Simulation summary

Crystal & Symmetry & System & Method & Remark & Mean electron mass [electron masses] & observed \\
\hline
trigonal Zn$_{3}$SiGe$_{2}$C$_{3}$S$_{3}$ & #159 & - & LDA & - & 0.35 & - \\
gamma-silicon nitride & - & +1.6% uniaxial deformation along [110], cell otherwise fixed & GFN1-xTB (tight binding) & - & 1.02 & Si3N4 (amorphous): electron mass 0.5 m_e (film, approximate value) \\
monoclinic C$_{8}$H$_{8}$BrNO$_{2}$ & #4 & - & r2SCAN & - & 4.14 & - \\
tetragonal xenon tetrafluoride (XeF$_{4}$) & #87 & at p = 4 GPa & r²SCAN+D3(BJ) & - & 1.78 & - \\
orthorhombic Y$_{4}$S$_{3}$O$_{4}$ & #38 & at p = 1.5 GPa & SCAN & - & 0.39 & - \\
Ba3In2O6 & I4/mmm & +1.5% uniaxial strain along [100] & r2SCAN & - & 0.35 & - \\
orthorhombic Ti$_{2}$Ba$_{3}$O$_{7}$ & #44 & - & LDA+U & - & 0.91 & - \\
monoclinic CH$_{2}$Br$_{2}$ & #15 & - & r²SCAN+D3(BJ) & - & 0.83 & - \\
tetragonal red lead (Pb$_{3}$O$_{4}$) & #135 & [110] axis strained uniaxially by -3.6% & PBEsol & - & 0.35 & - \\
monoclinic HgCa$_{2}$O$_{2}$Cl$_{2}$ & #12 & - & r2SCAN & - & 0.66 & - \\
monoclinic TaRbCl$_{6}$ & #12 & - & HSE06 & doubtful & 2.12 & - \\
rhombohedral Al$_{3}$Ga$_{5}$As$_{8}$ & #160 & [11$\bar{2}$0] axis strained uniaxially by +1% & r2SCAN & - & 0.08 & - \\
Hf3ZrO8 & P-4m2 & -3% biaxial strain in the (001) plane, other dimensions held & PBEsol & - & 0.98 & - \\
rhombohedral VLiSe$_{2}$ & #160 & -0.75% equibiaxial strain in (0001) & r2SCAN & - & 1.09 & - \\
1T-PtS2 & P-3m1 & +2.25% shear strain between [11-20] and [0001] & rVV10 & doubtful & 0.26 & - \\
monoclinic C$_{18}$H$_{16}$O$_{4}$S$_{2}$ & #14 & at p = 4 GPa & optB86b-vdW & doubtful & 5.91 & - \\
CaBi2ZrO6 & R3 & - & PBEsol & - & 1.08 & - \\
trigonal Sn$_{3}$Cl$_{4}$Br$_{2}$ & #164 & - & LDA (VWN) & - & 0.60 & - \\
orthorhombic Ca$_{4}$N$_{2}$Se & #63 & - & PBEsol & - & 0.34 & - \\
rock-salt aluminum nitride & - & -3% uniaxial deformation along [110], cell otherwise fixed & HSE06 & - & 0.35 & - \\
Mg2Cd5STe6 & Cm & - & GLLB-SC & - & 0.14 & - \\
rhombohedral BiInRbH & #160 & - & r2SCAN & doubtful: the gap is so narrow that the bands may be inverted & 0.02 & - \\
orthorhombic C$_{2}$N$_{2}$Te$_{3}$ & #62 & (100)-plane biaxial strain: +3.6%, cell clamped out of plane & rev-vdW-DF2 & - & 0.66 & - \\
YOI & R-3m & - & rev-vdW-DF2 & - & 1.27 & - \\
orthorhombic Pb$_{2}$CaTe$_{2}$Se & #71 & - & AK13 & doubtful & 0.19 & - \\
tetragonal potassium hexabromoplatinate(IV) (K$_{2}$PtBr$_{6}$) & #128 & +0.75% equibiaxial strain in (001) & PBEsol & doubtful & 0.65 & - \\
rhombohedral Mg$_{3}$Hg$_{2}$S$_{4}$Se & #160 & - & mBJ & - & 0.27 & - \\
rhombohedral Sc$_{4}$Sr$_{2}$BaO$_{9}$ & #166 & - & AM05 & - & 0.60 & - \\
monoclinic scandium dioxide (ScO$_{2}$) & #12 & +2.4% equibiaxial strain in (001) & BLYP & - & 1.64 & - \\
LiBC & P63/mmc & - & r2SCAN & - & 0.20 & - \\
rhombohedral Pb$_{5}$STe$_{4}$ & #166 & - & PBEsol & - & 0.12 & - \\
Pb4Sn4SeTe7 & R3m & - & rSCAN & doubtful & 0.14 & - \\